Calculated properties

Crystal; Symmetry; Functional; Mn 3d orbital occupancy per atom; Occupied Mn 3d band centre relative to EF [eV]
TaWMoMn; F-43m; r2SCAN; 5.9; -1.99